When a Zn atom (neighbours O at 1.93, 1.99, 2.01 and 2.05 Å; nearest metal Zn at 3.16 Å; 2.34 Å from the defect) at interstitial H (charge +1; as a hydroxyl; nearest metals Zn at 2.3 Å, Ga at 2.6 Å, Ga at 2.6 Å, Zn at 2.6 Å and Zn at 2.7 Å) in Ga-Zn-O in the amorphous phase (Ga:Zn at. ratio 1:1) is calculated with HSE06 on r2SCAN geometries (remark: such values missed their lab check; a learned potential made the glass; the sign means little, as η is near 1), the quadrupole coupling C_Q of ⁶⁷Zn is 12.2 MHz and the field-gradient asymmetry η is 0.90.

We ran RPBE//r2SCAN+rVV10 on the reaction O-H* + Ta(NMe2)5 → O-Ta(NMe2)4* + HNMe2 (first ligand exchange) on hydroxylated monoclinic HfO2(001), with 7.6 bridging OH per nm² (1.06 nm² cell) (remark: r2SCAN+rVV10 missed its lab check on barriers; the path ends above the lowest product, and the step's own rise may be far lower) and found that its overall barrier (largest rise from any state to a later one, desorption included) is 2.87 eV.

When the ligand transfer O* + NbCl5 → O-NbCl4* + Cl*, which hands Cl to a top Y atom (originally bonded to 5 O) on clean Y$_2$O$_3$(111) surface of the bixbyite phase (in-plane supercell area: 1.94 nm2) is calculated with transition-state theory on rev-vdW-DF2//r2SCAN+rVV10 (remark: not checked against measurements; a higher saddle may lie on the way; the ligand ends on another atom), the log10 of the rate constant of crossing the barrier in s⁻¹ (from the adsorbed state, 150 °C) is -6.0, the log10 of the rate constant of crossing the barrier in s⁻¹ (from the adsorbed state, 250 °C) is -2.4 and the log10 of the rate constant of crossing the barrier in s⁻¹ (from the adsorbed state, 350 °C) is 0.1.

When a •C≡Si3 center with O added close to the SiO$_2$/4H-SiC{0001} interface (in the 4H-SiC, 1.0 Å away from interface 2 with SiO$_2$, C face (000-1)) is calculated with r²SCAN (remark: one site in one model; a lower structure may be missing; the passivant also bonds to other atoms; the same calculation in HSE06 missed its lab check), the transition level above valence band of 4H-SiC (0/-1) is 1.35 eV.

We ran harmonic transition-state theory on RPBE//rev-vdW-DF2 on Hf(CH$_3$)$_2$* → Hf(CH$_3$)* + CH$_3$* on Hf/N-terminated HfN(100) and found that its log10 of the forward rate constant in s⁻¹ (200 °C) is -1.2, its log10 of the forward rate constant in s⁻¹ (300 °C) is 1.3, its log10 of the forward rate constant in s⁻¹ (400 °C) is 3.0 and its log10 of the backward rate constant in s⁻¹ (300 °C, per site at unit coverages) is 6.2.

When the reaction Ir(CH2CHCHCH)* → Ir* + CH2CHCHCH* on Ir(100) is calculated with rev-vdW-DF2, the Ir-C distance in the transition state (breaking bond) is 2.57 Å, the magnitude of the transition state's imaginary frequency (rigid slab) is 268 cm-1, the net Bader charge on the adsorbate in the transition state is -0.30 e and the zero-point correction to the forward barrier is -0.01 eV.

When an In atom (bonded to 6 O; 2.87 Å from the defect) at interstitial H (charge +1; as a hydroxyl; nearest metals Zn at 2.4 Å, Zn at 2.4 Å, In at 2.6 Å, Ga at 2.7 Å and In at 2.9 Å) in amorphous In-Ga-Zn oxide (In:Ga:Zn = 5:1:6) is calculated with r²SCAN (remark: not checked against measurements; a learned potential made the glass; without the cell's charged background, about 0.2 eV higher per unit of positive charge; with the core hole its sign may differ), the initial-state In 1s binding-energy shift (relative to its element's mean in the defect-free film) is 0.25 eV and the initial-state In 1s binding-energy shift (relative to the same atom without the defect) is 0.06 eV.

When an interstitial O2 molecule in amorphous InGaZnO4 of low density (4.75 g/cm³) (mean over sites beside voids) is calculated with HSE06 (relaxed in HSE06) (remark: a learned potential made the glass; not checked against measurements, and a related check on crystals missed), the transition level below conduction band (-1/-2) is 0.03 eV.